GGA-PBEsol predicts that BeHF (I2_12_12_1) (-3% biaxial strain parallel to (100)) has a static dielectric constant of 3.7.